V2PdCu (P4/mmm, No. 123)
functional: HSEsol
average volume per atom: 12.7 A^3/atom

Li2ZnBr2I2 (P1, No. 1), +2% uniaxial strain along [010]
functional: HSE06
a-axis length: 5.903 Å
length of lattice vector b: 6.186 Å
unit cell dimension c: 7.381 Å
mass density: 3.645 g cm⁻³
mean nearest-neighbor separation: 2.528 Å
minimum first-shell distance around Br: 2.457 Å

SnCd3Se4 (I4/mmm, No. 139), -3% biaxial strain in the (001) plane
functional: PET-MAD-S 1.6 (machine-learned potential)
strain-induced change in total energy: 17.48 meV per atom
mean in-plane stress σ_∥ (positive = tensile): -4.200 GPa

Fe2Co2Al3Si (P4/mmm)
functional: PBEsol
remark: doubtful
D(E) averaged from about 0.2 eV below to about 0.2 eV above E_F: 0.812 states/eV per atom